crystal & functional & remark & result \\
\hline
bilayer TaMnTe3 & r2SCAN+rVV10 & - & k$_{n}$ 50.1 GPa/nm; interlayer shear force constant per unit area 18.2 GPa/nm; vertical gap between the layers' outermost atomic centres 2.32 angstrom \\
stack of two As monolayers & r2SCAN+rVV10 & this method failed a lab check: normal stiffness & k$_{n}$ 24.8 GPa/nm \\
BL AgC$_{2}$S$_{2}$O$_{6}$F$_{6}$ & r2SCAN+rVV10 & this method failed a lab check: normal stiffness & k$_{n}$ 49.3 GPa/nm \\
BL NbPdTe$_{5}$ & r2SCAN+rVV10 & - & k$_{n}$ 48.7 GPa/nm; interlayer shear force constant per unit area 11.1 GPa/nm; vertical gap between the layers' outermost atomic centres 2.32 angstrom \\
bilayer SrBi2O4 & r2SCAN+rVV10 & this method failed a lab check: normal stiffness & k$_{n}$ 60.3 GPa/nm \\
BL SiSb$_{2}$Te$_{4}$ & r2SCAN+rVV10 & - & k$_{n}$ 34.0 GPa/nm; interlayer shear force constant per unit area 10.4 GPa/nm; vertical gap between the layers' outermost atomic centres 3.01 angstrom \\
BL PdTe & r2SCAN+rVV10 & - & k$_{n}$ 157 GPa/nm; interlayer shear force constant per unit area 46.3 GPa/nm; vertical gap between the layers' outermost atomic centres 2.61 angstrom \\
BL ZrGeTe & r2SCAN+rVV10 & - & k$_{n}$ 40.7 GPa/nm; interlayer shear force constant per unit area 45.3 GPa/nm; vertical gap between the layers' outermost atomic centres 2.87 angstrom \\
BL HfNCl & r2SCAN+rVV10 & this method failed a lab check: normal stiffness & k$_{n}$ 49.9 GPa/nm \\
BL Sr$_{2}$FeO$_{3}$Br & r2SCAN+rVV10 & this method failed a lab check: normal stiffness & k$_{n}$ 34.3 GPa/nm \\
BL PbBi$_{2}$Te$_{4}$ & r2SCAN+rVV10 & - & k$_{n}$ 29.5 GPa/nm; interlayer shear force constant per unit area 17.3 GPa/nm; vertical gap between the layers' outermost atomic centres 2.94 angstrom \\
bilayer LiTa2S4 & r2SCAN+rVV10 & - & k$_{n}$ 68.5 GPa/nm; interlayer shear force constant per unit area 20.2 GPa/nm; vertical gap between the layers' outermost atomic centres 2.95 angstrom \\
BL Zr$_{2}$SiAsTe$_{2}$ & r2SCAN+rVV10 & - & k$_{n}$ 48.7 GPa/nm; interlayer shear force constant per unit area 24.5 GPa/nm; vertical gap between the layers' outermost atomic centres 3.13 angstrom \\
bilayer Bi2S3 & r2SCAN+rVV10 & - & k$_{n}$ 39.4 GPa/nm; interlayer shear force constant per unit area 16.4 GPa/nm; vertical gap between the layers' outermost atomic centres 2.79 angstrom \\
BL PbF$_{4}$ & r2SCAN+rVV10 & this method failed a lab check: normal stiffness & k$_{n}$ 108 GPa/nm \\
BL IrTe$_{2}$ & r2SCAN+rVV10 & - & k$_{n}$ 117 GPa/nm; interlayer shear force constant per unit area 45.4 GPa/nm; vertical gap between the layers' outermost atomic centres 2.68 angstrom \\
BL YPS$_{4}$ & r2SCAN+rVV10 & - & k$_{n}$ 36.2 GPa/nm; interlayer shear force constant per unit area 14.4 GPa/nm; vertical gap between the layers' outermost atomic centres 1.67 angstrom \\